Calculated properties

r2SCAN meta-GGA predicts that TaNbCo intermetallic (Fmmm) has a calculated energy gap of 0.00 eV.
r²SCAN+rVV10 gives CaCuI3 (P-3m1) an enthalpy of formation of -1.16 eV atom⁻¹.